[PBE] Pt4GeSi3 (Pm): electronic DOS in a window of about ±0.2 eV centered on the Fermi energy = 0.252 states/eV per atom